| crystal | space group | system | method | remark | result |
|---|---|---|---|---|---|
| (0001)-oriented β-Si3N4 capped with F and NH at respective areal densities of 6.0 and 6.0 per nm² | - | etch step (*N)2(*NH)SiF + HCl(g) → (*N)(*NH)SiClF + *NH (HCl breaking the Si-N back bond (to *N)), simulation cell of 1.50 nm² | HSE06-D3(BJ)//r2SCAN+rVV10 with a ωB97M-V cluster correction | r2SCAN+rVV10 missed its lab check on barriers; a higher saddle may lie on the way; the saddle covers only a later part of the step | intrinsic activation barrier (referenced to the adsorbed reactants) 1.72 eV; transition state energy ETS referenced to the free reactants 1.46 eV; effective activation energy Ea,eff (greatest rise from any state to any later state) 1.72 eV |
| free-standing HfO2(111) (rhombohedral R3 parent phase, thickness of 5 cation layers) | - | orientation indexed to a 5.1 × 5.1 × 5.1 Å cell, 1 HF taken up at each surface in every 44 Å² lateral cell, face naming from the as-cut polarization | r2SCAN+rVV10 | not checked against measurements; the film left that phase as it relaxed, and what it became depends on the search; rough, as the bare film leaves this phase | total-energy change on adsorption per HF added to the pristine slab (negative if stabilizing) -2.328 eV |
| gas-phase ligand exchange Rh(Me-amd)(CO)2 + SiH2Cl2 → RhCl(CO)2 + SiH2ClN(C(CH3)(NCH3))(CH3) | - | Me-amd: N,N'-dimethylacetamidinate | PW6B95-D3(BJ)//ωB97X-D3(BJ) | not checked against measurements | enthalpy of reaction at 298 K 52.4 kJ/mol |
| α-alumina | - | pair made of Al-site Zn and an Al vacancy defect, charge -1, spin 3/2, about C1 symmetry, nucleus: O with 3 Al at 1.82 to 2.01 Å and 1 Zn at 2.13 Å, 5.6 Å from the atom with the most spin | r2SCAN on HSE06 geometries | the ground state is unsure; in a test radical the isotropic part was over 25% off the all-electron value | isotropic hyperfine parameter a for ¹⁷O -9.21 MHz; uniaxial hyperfine constant b of the oxygen-17 nucleus (A∥ = a + 2b) -6.08 MHz |
| Rh(111) clean surface | - | reaction Cl* + AlMe2* → AlMe2Cl (ligand's removal by a reducing agent's fragment; following AlMe2Cl → AlMe2* + Cl*; the grafted Al is bonded to three Rh of the surface), A = 0.99 nm² per surface cell | r2SCAN+rVV10 | r2SCAN+rVV10's magnetism here may be an artefact | transition-state Bader charge of the reacting Al atom 2.25 e; transition-state Bader charge of the reacting C atom -0.43 e; transition-state Bader charge of the reacting Cl atom -0.57 e |
| P_i in amorphous Cu50Ta50 | - | initially placed in the largest voids and relaxed, averaged over sites | RPBE on r2SCAN geometries | not checked against measurements; a learned potential made the glass | solution energy with bulk phosphorus as the reference state -1.04 eV |
| tetragonal Al3Hf | I4/mmm, no. 139 | freestanding (112) thin film (t = 0.23 nm), D0₂₂ (tI8) phase, 1 atomic layer, temperature 300 K, current flowing along [11-1] | RPBE on rescaled r2SCAN geometries | not checked against measurements; the relaxation wasn't fully converged; functionals differ widely on its moments | ballistic Landauer conductance per unit width at μ − EF = -0.2 eV 3.10 G₀/nm; ballistic Landauer conductance per unit width at μ − EF = -0.1 eV 3.04 G₀/nm; ballistic Landauer conductance per unit width at μ − EF = +0.1 eV 3.29 G₀/nm; ballistic Landauer conductance per unit width at μ − EF = +0.2 eV 1.93 G₀/nm |
| rutile magnesium fluoride | - | Mg-site Ag | HSE06 | this charge state isn't settled | nearest-neighbour distance dNN of Ag (neighbour: F), charge +1 2.03 Å; Ag displacement from the ideal lattice site, charge state +1 0.00 Å; nearest-neighbour distance dNN of Ag (neighbour: F), charge 0 2.03 Å; Ag displacement from the ideal lattice site, charge state 0 0.01 Å; nearest-neighbour distance dNN of Ag (neighbour: F), charge -1 2.22 Å; Ag displacement from the ideal lattice site, charge state -1 0.02 Å |
| a-Al2O3/bixbyite In2O3(001) | - | O atom (bonded to 2 Al at 1.84 to 1.96 Å and 1 In at 2.21 Å; 2.0 Å from the defect's centre; 0.5 Å into the amorphous Al2O3 from the interface) at an O vacancy (charge 0; 0.1 Å into the amorphous Al2O3 from the interface) in a stack | PBEsol ΔSCF on HSE06 geometries | atoms' shifts narrowly missed their lab check; one small model of the interface; includes a wider rearrangement of the stack; includes this model's interface dipole | core-level O 1s binding-energy shift (relative to the mean line inside the bixbyite In2O3 without the defect) 0.75 eV; initial-state part of the O 1s shift (relative to the mean line inside the bixbyite In2O3 without the defect) 0.34 eV; final-state (screening) part of the O 1s shift (relative to the mean line inside the bixbyite In2O3 without the defect) 0.41 eV |
| gas-phase dissociation Co(CO)(NO)(NMe3) → Co(CO)(NO) + NMe3 | - | - | r2SCAN-D4//ωB97X-D3(BJ) | not checked against measurements | dissociation energy at 0 K 1.47 eV |
| gas-phase insertion TaH3Cp2 + SiF2 → TaH2(SiHF2)Cp2 | - | - | PW6B95-D3(BJ)//ωB97X-D3(BJ) | the same calculation in ωB97M-V missed its lab check on transition metals' reaction enthalpies | enthalpy of reaction at 298 K -208.3 kJ/mol |
| single Cl adatom on uncoated TaC(100) | - | - | RPBE | the same calculation in r2SCAN+rVV10 missed its lab check on barriers | adatom migration barrier for hopping in the most favourable direction 0.531 eV |